Simulation summary

| Formula | Symmetry | Functional | Result |
|---|---|---|---|
| NpCuBaSe4 | P21/m | r²SCAN+rVV10 | average atomic basin volume of barium from Bader analysis 26.4 Å³; average atomic basin volume of copper from Bader analysis 13.4 Å³; average atomic basin volume of neptunium from Bader analysis 20.3 Å³; average atomic basin volume of selenium from Bader analysis 29.2 Å³ |
| CsCdZnCl5 | C2/c | r²SCAN+rVV10 | average atomic basin volume of cesium from Bader analysis 36.9 Å³; average atomic basin volume of cadmium from Bader analysis 16.4 Å³; average atomic basin volume of zinc from Bader analysis 12.6 Å³; average atomic basin volume of chlorine from Bader analysis 32.4 Å³ |